Simulation summary

Within r2SCAN, manganese distannide (MnSn2) [I4/mcm] is found to have a relative increase in magnetic moments upon 1% volume expansion of 0.84 %.